crystal, symmetry, functional, result
ThMoTe₂O₉, C2/c, r2SCAN, "electrons per atom (filled shells, Te 5s) 1.4; band centre from the valence band top (filled shells, Te 5s) -7.73 eV; electrons per atom (filled shells, Te 5p) 1.8; band centre from the valence band top (filled shells, Te 5p) -3.95 eV; electrons per atom (filled shells, O 2p) 4.8; band centre from the valence band top (filled shells, O 2p) -2.33 eV"
Ni3RhPd, P-1, r2SCAN, shear modulus 88.0 GPa; Young's modulus 232 GPa; Poisson ratio 0.32; density 10.4 g/cm³; hydrostatic bulk modulus 212 GPa; universal anisotropy index 0.78